Q: What does PBE give for CaCdGeP$_{2}$ [P6$_{3}$mc] (+2% uniaxial strain along [11-20])?
A: The total energy per atom referenced to zero strain is 2.245 meV/atom and the applied uniaxial stress (σ > 0 for tension) is 1.485 GPa.

Task: estimate the PBE result for BaTiO3 [Amm2] (+1.5% uniaxial strain along [100]).
Answer: total energy per atom referenced to zero strain 1.597 meV/atom and applied uniaxial stress (σ > 0 for tension) 2.602 GPa

Task: estimate the r2SCAN+D3(BJ) result for Nb2WMoSe8 [Pmm2] (-0.75% uniaxial strain along [001]).
Answer: total energy per atom referenced to zero strain 0.700 meV/atom and applied uniaxial stress (σ > 0 for tension) -1.243 GPa

Q: What does PBEsol give for Ag$_{6}$SnSb [Pmm2] (+3% biaxial strain in the (001) plane, other dimensions held) (remark: doubtful)?
A: The total energy per atom referenced to zero strain is 20.54 meV/atom.